At the r2SCAN level, YIrB$_{4}$ [I4/mmm, No. 139] shows an unscreened Drude plasma frequency ħω_p of 2.33 eV, a smallest principal Drude plasma energy ħω_p of 2.18 eV, a lowest plasmon energy ħω_pl of 20.83 eV, a total solar absorptance of an opaque surface of 57 %, a visible light transmittance of a 10 nm film of 27 % and a width of the hyperbolic frequency range of 0.00 eV.
According to r²SCAN+U shifted to the HSE06 gap, Na5Ni6O12 [P1] has a refractive index in the long-wavelength limit of 2.34, a high-frequency dielectric constant of 5.47, an index of refraction at 589 nm of 2.68, a long-wavelength refractive-index anisotropy of 0.497, a birefringence value (Δn) at λ = 589 nm of 0.658 and a threshold energy for direct absorption of 1 per micrometer of 2.11 eV.
According to r²SCAN shifted to the HSE06 gap, Ca3Nd2PuN6 [C2/m] has a refractive index in the long-wavelength limit of 2.79, a high-frequency dielectric constant of 7.77, an index of refraction at 589 nm of 3.00, a long-wavelength refractive-index anisotropy of 0.258, a birefringence value (Δn) at λ = 589 nm of 0.329 and a threshold energy for direct absorption of 1 per micrometer of 1.57 eV.
According to r²SCAN+U, SrEuNiO$_{2}$Br$_{2}$ [I4mm, No. 107] has an average spin moment per Eu atom including induced moments of 6.98 μB and an average spin moment per Ni atom including induced moments of 1.9 μB.